When Suzuki-type Na6CdCl8 is calculated with DFT-r2SCAN, the average Bader volume per Na atom is 9.2 Å3, the average Bader volume per Cd atom is 15.8 Å3 and the average Bader volume per Cl atom is 34.6 Å3.